Calculated properties

We ran r²SCAN on Ga2Si2O7 (space group C2/m) and found that its electrons per atom (filled shells, O 2p) is 5.1 and its band centre from the valence band top (filled shells, O 2p) is -2.57 eV.
When La3Ni7Ru2 intermetallic (space group R-3m) is calculated with r²SCAN (remark: metallic, and in good metals electrons carry most of the heat), the longitudinal sound speed is 4.54 km/s, the transverse sound speed is 2.18 km/s, the mean sound speed is 2.46 km/s, the Debye temperature is 293 K and the minimum lattice thermal conductivity is 0.80 W/(m K).
When the calcium nickel silicide CaNi5Si3 (space group Cmcm) is calculated with r²SCAN, the colour CIELAB (L*) is 80, the colour CIELAB (a*) is 1, the colour CIELAB (b*) is 6 and the colour CIELAB (C*) is 6.
We ran r2SCAN with spin–orbit coupling on cobalt phosphosulfide (CoPS) (space group Pbca) and found that its valence spin splitting is 0.00 meV, its valence spin splitting coefficient α is 0.00 eV Å, its conduction spin splitting is 0.00 meV and its conduction spin splitting coefficient α is 0.00 eV Å.